First-principles data

Crystal, Method, Remark, Allen-Feldman thermal conductivity at 300 K [W/(m K)], Thermal diffusivity at 300 K [mm²/s]
non-crystalline Si₃₅.₁Y₂.₂O₄₀.₇N₂₁.₉, r²SCAN+rVV10, a learned potential made the glass; this method failed its lab check; its conductivities tend to be low, 1.02, 0.534
non-crystalline Y-Si-Zr-O (cation ratio Y:Si:Zr = 50:29:21), r²SCAN+rVV10, a learned potential made the glass; this method failed its lab check; its conductivities tend to be low, 0.808, 0.356